With PBEsol, we obtain for ordered HgSe0.5Te0.5 in P3m1 (remark: without LO-TO splitting) a highest zone-center phonon frequency of 160 cm⁻¹. With PBE, we obtain for B1 tantalum monocarbide (-1% biaxial strain parallel to (001)) a density of 14.52 g/cm³, a mean distance to the nearest neighbour of 2.217 Å, a shortest distance from C to its first shell of neighbours of 2.217 Å, a longest distance from C to its first shell of neighbours of 2.245 Å and a strain normal to the (001) plane of 0.274 %. Experiment gives unstrained TaC (cubic, Fm-3m) a density of 14.5 g/cm³ (293 K). With HSE06@PBE, we obtain for CsPt2Se3 in R-3m (at 2 GPa) a calculated band gap of 1.66 eV. Calculations on a sheet of ZrSnSSe3 (+3.6% uniaxial strain along a shortest lattice vector) with PBE (remark: doubtful) yield a work function of 6.08 eV. Calculations on Sn6O in P-31m with PBEsol yield a density of states within about 0.2 eV of the Fermi level of 0.542 states/eV per atom. With PBEsol, we obtain for ordered InSb0.25As0.5P0.25 in P-42m (-3% biaxial strain parallel to (110)) a volume of 28.0 Å³ per atom. With r²SCAN, we obtain for PdBa4O6 in R-3c (+1.6% biaxial strain parallel to (10-10)) (remark: doubtful) an energy relative to the unstrained cell of 3.865 meV/atom. Calculations on ordered Ba0.5Sr0.5Hf0.5Ti0.5O3 in Pmmm (+0.5% biaxial strain parallel to (001)) with PET-MAD-S 1.6+D3(BJ) (machine-learned potential) yield a volume of 13.3 Å³ per atom. Calculations on yavapaiite-type BaGeP2O8 with PBEsol yield a mean distance from the Ge site to its 6 nearest neighbours of 1.877 Å. With r²SCAN, we obtain for NiCu2 in Fm-3m a lowest optical phonon at the zone centre (negative if imaginary) of 183.3 cm⁻¹. Calculations on CaTiO3 (calcium titanium oxide) in Amm2 with PBE yield a lowest optical phonon at the zone centre (negative if imaginary) of 29.33 cm⁻¹, a mean electronic relative permittivity of 5.551 and a long-wavelength refractive index (mean over directions) of 2.356. Experiment gives CaTiO3 (Pnma) an electronic permittivity of 6 (from n squared). Experiment gives CaTiO3 (perovskite, Pnma) a refractive index of 2.34 (natural mineral). Calculations on CuGaAsCl in Cc (+0.75% uniaxial strain along [010]) with MACE-MPA-0 (machine-learned potential) yield a volume of 24.1 Å³ per atom. With PET-OMat-S (machine-learned potential), we obtain for HfGe2Si3N8 in Cm (under uniaxial strain of +0.8% in the [001] direction) a volume of 10.0 Å³ per atom. With PET-OMat-S (machine-learned potential), we obtain for B5Sb3As2 in Imm2 (remark: without LO-TO splitting) a highest zone-center phonon frequency of 647 cm⁻¹. With r²SCAN, we obtain for Ga6N3P2As in P3m1 (-2.4% biaxial strain parallel to (0001)) a density of states within about 0.4 eV of the Fermi level of 0.065 states/eV per atom, an energy relative to the unstrained cell of 14.62 meV/atom and a mean in-plane stress, positive in tension of -6.243 GPa. With PBE0@PBE, we obtain for a sheet of AuBr an ionization potential of 6.45 eV.